First-principles data

Formula	Space group	Case	Method	Remark	Result
non-crystalline InGaZnO4 formed by cooling at 270 kelvin per picosecond	-	O atom (bonded to 2 In and 2 Zn; 3.59 Å from the defect) at an O vacancy with one H 4.6 Å away (charge +1; as H on metal; the missing O was bonded to 1 In and 3 Zn; the metals nearest to the vacant site are Zn at 1.9 Å, Zn at 2.3 Å, In at 2.6 Å, Zn at 2.9 Å and Ga at 3.2 Å)	DFT (r2SCAN)	such values missed their lab check; a learned potential made the glass; includes a lasting rearrangement of the glass	¹⁷O quadrupolar coupling constant C_Q -1.95 MHz; electric field gradient asymmetry parameter 0.39
symmetrically dimerized bare diamond(100)(2×1) surface	-	C atom (in C2H5S; bonded to 2 H, C and S) of reacted EtSH (split into C2H5S (on C) and H (on C)), areal coverage of 0.99 per square nanometer	r2SCAN ΔSCF on r2SCAN+rVV10 geometries	not checked against measurements; other products may be lower	C 1s BE shift from C bonded to 2 H, C and S in gaseous EtSH -1.00 eV; initial-state part of the C 1s shift (relative to C bonded to 2 H, C and S in gaseous EtSH) 0.72 eV; final-state (screening) part of the C 1s shift (relative to C bonded to 2 H, C and S in gaseous EtSH) -1.72 eV
SiHCl3 on EtCp-precovered (1.9 nm⁻²) Ni/Si-terminated NiSi(111)	-	slab area 1.54 × 10⁻¹⁴ cm² per cell	rev-vdW-DF2	this method missed its lab check on clean surfaces; the clean surface's cell may differ in width	adsorption energy penalty vs. the clean surface (positive = weaker binding) -0.12 eV
[WO2(C2H4O2)(OH)(H2O)]⁻ anion in water	-	distorted octahedral, singlet, ligand bound by 2 alcohol O; ligand, in any protonation state: ethylene glycol	ωB97M-V/SMD//B3LYP-D4 with no outer waters	-	ε_HOMO -9.520 eV; orbital energy of the possibly diffuse LUMO 0.933 eV; continuum-model energy of solvation -318.6 kJ/mol; dipole moment relative to the centre of mass 9.71 D
AlSb	-	Bi substitutional on Al	r2SCAN+rVV10 with HSE06 band edges	a charge may not be stable	highest thermodynamically stable charge state 2 e
aqueous [In(CH2N5)2(OH)(H2O)3]	-	distorted octahedral, singlet, ligand bound by 2 ring N; ligand, in any protonation state: 5-aminotetrazolate	ωB97M-V/SMD//B3LYP-D4 with no outer waters	-	lowest Wiberg bond order from In to the ligand's ring N 0.40; highest Wiberg bond order from In to the ligand's ring N 0.43; indium–hydroxo Wiberg bond order (WBO) 0.55; minimum indium–water Wiberg bond index 0.24; highest Wiberg bond index (WBI) between In and a coordinated water molecule 0.27
ordered Mg0.25Zn0.75Se	P-43m	Re_Zn defect, ordered alloy	r2SCAN with HSE06 band edges	-	no-phonon line energy for electron trapping by the defect in charge state +2 1.82 eV; structural relaxation energy after a defect of charge +2 captures an electron 0.23 eV; average phonon energy ⟨ħω⟩ for electron trapping at a defect of charge +2 26 meV; lower-bound Huang-Rhys factor for capture of an electron by the defect with charge +2 8.7; classical barrier height Eb for radiationless electron capture at defect charge +2 2.78 eV; PL band width W(300 K) for electron capture by the +2 state 0.27 eV
diamond cubic elemental silicon	Fd-3m	Rh_Si defect, charge state -1, free-carrier scattering neglected, defect concentration 1 × 10²⁰ cm⁻³	r2SCAN + T-matrix and Boltzmann transport	this method missed its lab check on dopants that give free carriers; rough, as its electronic state depends on the k-points; its structure depends on the supercell's size	average inverse relaxation time for phonon-defect scattering at 1 THz (force-constant change ΔK only) 2.6 ns⁻¹; average inverse relaxation time for phonon-defect scattering at 1.5 THz (force-constant change ΔK only) 27 ns⁻¹; average inverse relaxation time for phonon-defect scattering at 2 THz (force-constant change ΔK only) 330 ns⁻¹; average inverse relaxation time for phonon-defect scattering at 3 THz (force-constant change ΔK only) 120 ns⁻¹; average inverse relaxation time for phonon-defect scattering at 4 THz (force-constant change ΔK only) 100 ns⁻¹; average inverse relaxation time for phonon-defect scattering at 6 THz (force-constant change ΔK only) 87 ns⁻¹
Ru(0001), with a quarter layer of O in hcp hollows (2×2)	-	band of the symmetric Ru-O stretch of O bonded to Al and three Ru (one mode per cell) at the reacting site after the step AlMe3 → AlMe2* + Me*, computational cell 1.0 nm² in area	rev-vdW-DF2	not checked against measurements; the product may have lower forms	IR band intensity per simulation cell (electric field along the surface normal) 0.8 km/mol
additional zinc atom in the amorphous Y2O3 matrix	-	charge state +2, EF at midgap, averaged over the lowest-energy site of each cell	DFT (r2SCAN)	not checked against measurements; a learned potential made the glass; the glass settled further in some cells	solution energy referenced to bulk Zn -0.78 eV; solution energy relative to an isolated Zn atom -2.26 eV
columbium	Im-3m	B_i defect, ground-state site, B–Nb coordination number 6, boron uptake from B2H6 with H2 evolution	RPBE on rescaled r2SCAN geometries	the same calculation in r2SCAN missed its lab check on heats of solution	solution energy E_sol excluding zero-point energy 0.15 eV; E_sol incl. r2SCAN ZPE -0.17 eV
monoclinic hafnium(IV) oxide	-	Sn_Hf-C_O associate, charge +1, spin 1/2, on the O site with 3 Hf at a mean 2.08 Å, about C1 symmetry, nucleus: O with 2 Hf at 1.99 to 2.10 Å and 1 Sn at 2.06 Å, 2.8 Å from the atom with the most spin	hybrid DFT (HSE06)	this charge is never the stable one	¹⁷O principal hyperfine coupling constant (smallest in magnitude) -3.54 MHz; ¹⁷O A-tensor eigenvalue of intermediate magnitude -4.22 MHz; principal component of A(¹⁷O) with the largest absolute value -13.9 MHz; core-polarization contribution to the ¹⁷O isotropic hyperfine coupling constant 2.21 MHz
rutile GeO2	P42/mnm	Zn on Ge's site, charge 0, spin 1, about Cs symmetry, nucleus: O with 2 Ge at 1.82 to 1.87 Å and 1 Zn at 1.94 Å, 2.52 Å from the atom with the most spin	hybrid DFT (HSE06)	-	atomic p spin population ρp (PAW sphere) 0.127 electrons
cubic gallium monophosphide	-	Ru_Ga defect, charge -1, spin 1, about C3v symmetry, nucleus: P with 4 Ga at 2.35 to 2.37 Å, 5.95 Å from the atom with the most spin, mean of 6 alike	PBEsol on HSE06 geometries	the ground state is unsure; the isotropic part lacks core polarization; in a test radical the isotropic part was over 25% off the all-electron value	isotropic hfcc a(³¹P) 45.2 MHz; axial hyperfine parameter b of phosphorus-31 (with A∥ = a + 2b) 3.96 MHz
I/Ge(100), coverage 12.5 I nm⁻², adsorbed on the clean p(2×2) buckled-dimer reconstruction	-	removal of one surface atom as GeI2(g), periodic surface cell, 1.28 nm² in area	HSE06//r2SCAN+rVV10	not checked against measurements; a lower structure may exist; a rebuilt layer, which a real surface needn't reach; an upper bound	lowest-energy removal cost among the sites examined, any ligands taken off the surface 0.47 eV
carborundum	P6_3mc	Mg_Si at the Si core of the vacancy-type Frank partial dislocation, 4H polytype, b = 1/4[0001], ξ along ⟨11-20⟩, faulted (0001) plane, lowest-energy core among those searched, 12.3 Å line length per defect	DFT (r2SCAN)	-	nearest-neighbor distance of Mg at the dislocation core, charge state 0 2.12 Å; net atomic charge of Mg at the dislocation core from Löwdin population analysis, charge state 0 1.52 e; distance of the lowest-energy site from the dislocation core centre, charge state 0 2.1 Å; excess Voronoi volume of its most stable site in the clean dislocation core, for charge state 0 13.7 %